DFT results

r²SCAN+D3(BJ) predicts that tellurium incorporated on the magnesium sublattice in zinc-blende magnesium selenide (substitution level 1/27) (remark: doubtful: it includes the strain energy of another functional's geometry) has a ΔE_sub of 4.49 eV.

r²SCAN predicts that Pd4AgAu3Zn2 in Amm2 has a bulk modulus B0 of 153 GPa.